First-principles data

r2SCAN run on IrBi2 (P2_1/c, monoclinic) finished: volume = 25.7 Å3/atom
r2SCAN run on MoRuB (P-62m, hexagonal) finished: K_0 = 320 GPa
HSE06 run on CsPaO3 (Fd-3m, cubic) finished: calculated smallest valence-to-conduction band separation at the same k-point = 4.22 eV
PBE run on ScV2B6 (P6/mmm, hexagonal) finished: volume = 8.5 Å3/atom